Calculated properties

We ran PBEsol on HSE06 geometries on a N-on-O substitution complexed with an Al-site vacancy in theta-Al2O3 (charge +3, spin 1/2, on the Al site with 4 O at a mean 1.77 Å and the O site with 3 Al at a mean 1.83 Å, about Cs symmetry, nucleus: Al with 6 O at 1.82 to 2.17 Å, 3.08 Å from the atom with the most spin) (remark: the isotropic part lacks core polarization) and found that its isotropic ²⁷Al HFCC is 6.46 MHz and its ²⁷Al anisotropic hyperfine constant b (A∥ = a + 2b) is 1.23 MHz.